Simulation summary

Be4Te3O [P-43m] by r2SCAN0+SOC → computed lowest direct band-gap energy E_dir 1.375 eV
CsK2TlCl4 [P2/m] by LDA → E_form -1.85 eV atom⁻¹
TiNH [F-43m] by HSE06 (remark: without LO-TO splitting) → top zone-centre optical mode 1154 1/cm
CsAlS2 [Ama2] by r²SCAN → static εr 7.3